Simulation summary

formula; case; theory; remark; result
melt-quenched amorphous As18S82 (at.%); -; r²SCAN+rVV10; "a learned potential made the glass; this method failed its lab check; its conductivities tend to be low"; "Allen-Feldman thermal conductivity at 300 K 0.155 W/(m K); thermal diffusivity at 300 K 0.115 mm²/s"
melt-quenched amorphous In2O3–SnO2–SiO2 (43.9 mol% In2O3, 48.9 mol% SnO2, 7.2 mol% SiO2); -; r²SCAN+rVV10; a learned potential made the glass; "density 6.579 g/cm³; Young's modulus 109.104 GPa; mean coordination of the cations 5.641; mean bond length 2.109 Å; formation energy -1.840 eV/atom"
melt-quenched amorphous C90Si10 (ρ = 2.062 g/cm³); -; r²SCAN+rVV10; "a learned potential made the glass; this method failed its lab check; its conductivities tend to be low"; "Allen-Feldman thermal conductivity at 300 K 1.41 W/(m K); thermal diffusivity at 300 K 0.887 mm²/s"
melt-quenched amorphous Si16Se84 (at.%); -; r²SCAN+rVV10; a learned potential made the glass; "density 3.725 g/cm³; Young's modulus 10.685 GPa; mean coordination 2.323; mean bond length 2.322 Å; formation energy -0.150 eV/atom"
melt-quenched amorphous SiO2-TiO2 (molar ratio 77:23); -; r²SCAN+rVV10; a learned potential made the glass; "electronic dielectric constant 2.51; static dielectric constant 5.22"
melt-quenched amorphous C55H7N11Si27 (ρ = 2.098 g/cm³); -; r²SCAN+rVV10; a learned potential made the glass; pressure -1.2 GPa
amorphous In54Ga46 oxide; -; r²SCAN with HSE06's shift; a learned potential made the glass; refractive index at 633 nm 2.036
melt-quenched amorphous Si0.79Ba0.21O0.53N0.84; -; r²SCAN with HSE06's shift; a learned potential made the glass; "theoretical Tauc gap 4.482 eV; refractive index at 633 nm 1.857"
melt-quenched amorphous Al50N50; Ni substitutional on Al; HSE06 hybrid DFT; "this method missed its lab check in oxides; a learned potential made the glass; often inside a band"; standard deviation over sites of the vertical level above valence band (charge -1 to -2) 0.55 eV
melt-quenched amorphous SiO2–GeO2–SrO (74 mol% SiO2, 16 mol% GeO2, 10 mol% SrO); -; r2SCAN meta-GGA; a learned potential made the glass; static dielectric constant 5.340
melt-quenched amorphous Sb34Te66 (at.%); -; r²SCAN+rVV10; "a learned potential made the glass; this method failed its lab check; its conductivities tend to be low"; "Allen-Feldman thermal conductivity (100 K) 0.159 W/(m K); Allen-Feldman thermal conductivity (150 K) 0.166 W/(m K); Allen-Feldman thermal conductivity (200 K) 0.169 W/(m K); Allen-Feldman thermal conductivity (250 K) 0.170 W/(m K); Allen-Feldman thermal conductivity (400 K) 0.172 W/(m K); Allen-Feldman thermal conductivity (500 K) 0.172 W/(m K)"
melt-quenched amorphous Ge29Te33Se38 (at.%); -; r²SCAN with HSE06's shift; a learned potential made the glass; refractive index at 1550 nm 3.172
amorphous Nb53Ti47 oxide; -; r²SCAN+rVV10; "a learned potential made the glass; this method failed its lab check; its conductivities tend to be low"; Allen-Feldman thermal conductivity (600 K) 1.08 W/(m K)
melt-quenched amorphous La2O3–HfO2 (44.9 mol% La2O3, 55.1 mol% HfO2); -; r²SCAN+rVV10; a learned potential made the glass; "harmonic heat capacity (100 K) 0.148 J/(g K); harmonic heat capacity (150 K) 0.210 J/(g K); harmonic heat capacity (200 K) 0.253 J/(g K); harmonic heat capacity (250 K) 0.283 J/(g K); harmonic heat capacity (300 K) 0.304 J/(g K); harmonic heat capacity (400 K) 0.329 J/(g K)"
amorphous Si2N2O; Ge on Si's site, mean over sites; HSE06 hybrid DFT; "this method failed its lab check in oxides; a learned potential made the glass"; effective correlation energy U (charge -1) -1.02 eV
melt-quenched amorphous O63.64Zr18.18Al18.18; Nb substitutional on Al, mean across sites; r2SCAN meta-GGA; "the same calculation in HSE06 failed its lab check; a learned potential made the glass"; "transition level above valence band (+2/+1) 2.61 eV; transition level above valence band (+1/0) 3.30 eV; transition level above valence band (0/-1) 3.62 eV; transition level above valence band (+1/-1) 3.46 eV"